Simulation summary

Within GGA-PBEsol, Ca₆MoWO₁₂ (calcium molybdenum tungsten oxide) (R-3, no. 148) (+1% [11-20] uniaxial strain) is found to have an energy relative to the unstrained structure of 0.556 meV/atom and an applied uniaxial stress (σ > 0 for tension) of 1.457 GPa.

Within MACE-MPA-0 (machine-learned potential), Zr₃TiCo₄Ge₄ (zirconium titanium cobalt germanide) (Pm, no. 6) (+2.4% [100] uniaxial strain) is found to have an energy relative to the unstrained structure of 4.611 meV/atom and an applied uniaxial stress (σ > 0 for tension) of 3.978 GPa.

Within PET-OMAD-S+D3(BJ) (machine-learned potential), K₂Fe₂AlGaH₁₂ (C2, no. 5) (ε_biax = -1.5% in the (001) plane) is found to have an energy relative to the unstrained structure of 1.222 meV/atom and a mean biaxial stress (tension positive) of -1.393 GPa.

BaCu2InSe3S (Cm) (-4.5% uniaxial strain along [010], other dimensions held) was studied in PET-MAD-S 1.6 (machine-learned potential), where its energy relative to the unstrained structure equals 16.39 meV/atom and its applied uniaxial stress (σ > 0 for tension) equals -4.960 GPa.

MgHf₃N₄ (magnesium hafnium nitride) (I4/mmm, no. 139) (+2.25% [001] uniaxial strain) was studied in PET-MAD-S 1.6 (machine-learned potential), where its energy relative to the unstrained structure equals 7.749 meV/atom and its applied uniaxial stress (σ > 0 for tension) equals 9.284 GPa.

Cs₂TcF₆ (cesium technetium fluoride) (P-3m1, no. 164) (+1.5% shear, axes [1-100] and [0001]) was studied in GGA-PBEsol, where its energy relative to the unstrained structure equals 0.132 meV/atom and its shear stress τ equals 0.146 GPa.

Within LDA, Au (-2.4% [110] uniaxial strain) (remark: doubtful: the k-mesh, or the interpolation on it, may be too coarse) is found to have an energy relative to the unstrained structure of 3.237 meV/atom and an applied uniaxial stress (σ > 0 for tension) of -3.415 GPa.

scheelite-type KTcO₄ (I4₁/a, no. 88) (ε_biax = +1.6% in the (001) plane) was studied in PET-OMat-S (machine-learned potential), where its energy relative to the unstrained structure equals 0.831 meV/atom and its mean biaxial stress (tension positive) equals 0.444 GPa.

C4H20Cl6Ir2O6 (P-1) (-1.6% biaxial strain in the (001) plane) was studied in rVV10, where its energy relative to the unstrained structure equals 0.584 meV/atom and its mean biaxial stress (tension positive) equals -0.535 GPa.

15R-SiC (+1.6% [1-100] uniaxial strain) was studied in PET-OMAD-S (machine-learned potential), where its energy relative to the unstrained structure equals 3.669 meV/atom and its applied uniaxial stress (σ > 0 for tension) equals 7.018 GPa.

Within EAM (force field), NiAl4 (I4/m) (-2.4% biaxial strain in the (001) plane) is found to have an energy relative to the unstrained structure of 6.758 meV/atom and a mean biaxial stress (tension positive) of -3.628 GPa.

Within LDA, B20 CoSi (P213) (+2% uniaxial strain along [111]) is found to have an energy relative to the unstrained structure of 4.144 meV/atom and an applied uniaxial stress (σ > 0 for tension) of 6.471 GPa.

intermetallic Ca₈Co (Fm-3m, no. 225) (-0.75% [110] uniaxial strain) was studied in GAM, where its energy relative to the unstrained structure equals -0.197 meV/atom and its applied uniaxial stress (σ > 0 for tension) equals -0.243 GPa.

Within SevenNet-l3i5+D3(BJ) (machine-learned potential), In₂GaSe₂S (P3m1, no. 156) (+3.6% shear, axes [1-100] and [0001]) is found to have an energy relative to the unstrained structure of 0.752 meV/atom and a shear stress τ of 0.256 GPa.

AgHF₂ (P6₃/mmc, no. 194) (ε_biax = +1.6% in the (0001) plane) was studied in r²SCAN, where its energy relative to the unstrained structure equals 0.407 meV/atom and its mean biaxial stress (tension positive) equals 0.309 GPa.

Within r2SCAN+rVV10, ZnCN2 (R-3m) (-2% uniaxial strain along [1-100]) is found to have an energy relative to the unstrained structure of 1.793 meV/atom and an applied uniaxial stress (σ > 0 for tension) of -2.595 GPa.

Within PET-OMat-S (machine-learned potential), Mn2Ga2Si (P-3m1) (-3% biaxial strain in the (0001) plane, other dimensions held) is found to have an energy relative to the unstrained structure of 22.17 meV/atom and a mean biaxial stress (tension positive) of -8.457 GPa.

Within PET-OMat-S (machine-learned potential), Pt₇Ge (platinum germanide) (Fm-3m, no. 225) (+2% [110] uniaxial strain) is found to have an energy relative to the unstrained structure of 1.544 meV/atom and an applied uniaxial stress (σ > 0 for tension) of 1.296 GPa.

Eu₂O₂Se (P-3m1, no. 164) (+3% [11-20] uniaxial strain) was studied in PET-OMat-S (machine-learned potential), where its energy relative to the unstrained structure equals 4.479 meV/atom and its applied uniaxial stress (σ > 0 for tension) equals 2.572 GPa.

Within SevenNet-0 (machine-learned potential), NbMo2CrN2 (P4mm) (+2% biaxial strain in the (001) plane) is found to have an energy relative to the unstrained structure of 7.726 meV/atom and a mean biaxial stress (tension positive) of 5.199 GPa.

Within GGA-PBEsol, Hg₃Zn₄Te₇ (mercury zinc telluride) (R3m, no. 160) (ε_biax = -1.5% in the (0001) plane) is found to have an energy relative to the unstrained structure of 3.853 meV/atom and a mean biaxial stress (tension positive) of -1.305 GPa.

Within r²SCAN, HfSi5N8 (I-4) (+1% biaxial strain in the (001) plane) is found to have an energy relative to the unstrained structure of 1.946 meV/atom and a mean biaxial stress (tension positive) of 3.144 GPa.

VTl₂F₄ (vanadium thallium fluoride) (I4/mmm, no. 139) (-3% biaxial (110) strain at constant perpendicular cell length) was studied in PET-OMat-S (machine-learned potential), where its energy relative to the unstrained structure equals 10.48 meV/atom and its mean biaxial stress (tension positive) equals -3.365 GPa.

Within r²SCAN, RbKH₂S₂O₆ (P1, no. 1) (-3% [001] uniaxial strain) is found to have an energy relative to the unstrained structure of 1.525 meV/atom and an applied uniaxial stress (σ > 0 for tension) of -0.947 GPa.

Na₄GaCl₅ (sodium gallium chloride) (C2/m, no. 12) (ε_biax = -2% in the (001) plane) was studied in SevenNet-l3i5 (machine-learned potential), where its energy relative to the unstrained structure equals 2.749 meV/atom and its mean biaxial stress (tension positive) equals -0.922 GPa.

Within PET-MAD-S 1.6 (machine-learned potential), D022 NbNi₃ (ε_biax = +1.5% in the (001) plane) is found to have an energy relative to the unstrained structure of 5.384 meV/atom and a mean biaxial stress (tension positive) of 4.649 GPa.

Within PET-MAD-S 1.6 (machine-learned potential), L10 AuCu (P4/mmm) (+1.6% uniaxial strain along [110]) is found to have an energy relative to the unstrained structure of 0.488 meV/atom and an applied uniaxial stress (σ > 0 for tension) of 0.617 GPa.

Sn₂Ge₂Si₃ (R3m, no. 160) (ε_biax = -0.8% in the (0001) plane) was studied in BEEF-vdW, where its energy relative to the unstrained structure equals 1.536 meV/atom and its mean biaxial stress (tension positive) equals -1.127 GPa.

Within rVV10, Pd₂SeS₃ (P2₁, no. 4) (ε_biax = -2.4% in the (001) plane) is found to have an energy relative to the unstrained structure of 8.739 meV/atom and a mean biaxial stress (tension positive) of -3.091 GPa.

Within GGA-PBEsol, intermetallic Au₂Pb (Fd-3m, no. 227) (-1.5% biaxial (001) strain at constant perpendicular cell length) is found to have an energy relative to the unstrained structure of 7.388 meV/atom and a mean biaxial stress (tension positive) of -3.873 GPa.

Within PET-OMAD-S (machine-learned potential), Mg2PN3 (Cmc21) (+2.4% uniaxial strain along [010], other dimensions held) is found to have an energy relative to the unstrained structure of 5.189 meV/atom and an applied uniaxial stress (σ > 0 for tension) of 6.261 GPa.

Within r²SCAN, Ge₃SeTe₂ (Pmmn, no. 59) (-2.4% [100] uniaxial strain) is found to have an energy relative to the unstrained structure of 4.203 meV/atom and an applied uniaxial stress (σ > 0 for tension) of -2.076 GPa.